Calculated properties

At the HSE06 level, V$_\text{Ag}$ in Ag$_2$BeSiSe$_4$ [I$\bar{4}$] (multiplicity 2, Wyckoff letter c, fractional position 0, 0.5, 0.25) shows a (0/1−) level relative to the valence band maximum of 0.09 eV and a (0/1−) level's depth below the conduction band minimum of 2.35 eV.

At the r2SCAN with HSE06 band edges level, S$_\text{i}$ in AgNiSbS$_3$ [P2$_1$2$_1$2$_1$] (in the growth regime where the defect forms most readily) (remark: further charges may be stable) shows a ΔH$_f$ (E$_F$ = E$_{VBM}$ + E$_g$/2) of 1.45 eV.

At the r2SCAN+U+rVV10 level, Ge2VBr6 [C2/m] shows an E$_{exfol}$ of 12.5 meV/Å^2, an E$_{exf}$ per atom of 56 meV per atom, a single-layer ionisation potential of 5.86 eV, an electron affinity E$_{EA}$ of the free-standing monolayer of 3.57 eV and a single-layer total magnetization of 3 μB per formula unit.

According to r2SCAN, CaSiTeO$_6$(11$\bar{2}$0) surface [P312] (top layer O, then O and O) has a specific surface energy of 1.5 J m-2.